{"formula": "amorphous MoO3 with 4.1 OH per nm² (a model of molybdenum's native oxide)", "case": "reaction Mo(PhEt)2 → C16H19Mo* + H* (by C-H scission; Mo(PhEt)2 = bis(ethylbenzene)molybdenum), 1.46 nm² cell", "xc": "r2SCAN+rVV10", "remark": "one patch of a glass that a learned potential made", "length of the new H-O bond in the product [Å]": 0.96, "length of the new C-Mo bond in the product [Å]": 2.18}
{"formula": "amorphous Al2O3 with 7.2 OH per nm², carrying the product of O-H* + MoOF4 → O-MoOF3* + HF", "case": "reaction MoOF3* + H2 → MoHF3(OH)*, 1.11 nm² cell", "xc": "r2SCAN+rVV10", "remark": "one patch of a glass that a learned potential made; the slab has a lower form", "length of the new H-O bond in the product [Å]": 0.98, "length of the new Mo-H bond in the product [Å]": 1.68}
{"formula": "Cl/NH-terminated β-Si3N4(0001) (6.0 Cl nm⁻², 6.0 NH nm⁻²)", "case": "reaction N-H* + RuO4 → N-RuO3(OH)*, 1.50 nm² supercell", "xc": "r2SCAN+rVV10", "length of the new H-O bond in the product [Å]": 0.98, "length of the new Ru-N bond in the product [Å]": 2.37}
{"formula": "model ruthenium native oxide, disordered RuO2 on Ru(0001), OH density 3.8 per nm²", "case": "reaction Zr(NMe2)4 → C8H23N4Zr* + H* (by C-H scission; Zr(NMe2)4 = tetrakis(dimethylamido)zirconium), 1.57 nm² supercell", "xc": "r2SCAN+rVV10", "remark": "one patch of a glass that a learned potential made", "length of the new H-O bond in the product [Å]": 0.97}
{"formula": "amorphous TiO2 at 4.1 OH·nm⁻² bearing the O-Mo(PhEt)(PhEt·H)* species left when Mo(PhEt)2 reacts with O-H* and the H goes onto one ethylbenzene ring", "case": "reaction Mo(PhEt)(PhEt·H)* + H2 → MoH(PhEt)(PhEt·H)* + H* (with that H on an atom that held the fragment), 1.46 nm² supercell", "xc": "r2SCAN+rVV10", "remark": "a product has no bond to the surface, and might desorb; one patch of a glass that a learned potential made; other bonds change too; the precursor's own reaction is doubtful", "length of the new H-O bond in the product [Å]": 0.99, "length of the new Mo-H bond in the product [Å]": 1.71}
{"formula": "hydroxylated monoclinic ZrO2(-111), with 4.5 bridging OH per nm², carrying the product of O-H* + MoO2Br2 → O-MoO2Br* + HBr", "case": "reaction MoO2Br* + H2 → MoHOBr(OH)*, 1.33 nm² cell", "xc": "r2SCAN+rVV10", "length of the new H-O bond in the product [Å]": 0.96, "length of the new Mo-H bond in the product [Å]": 1.68}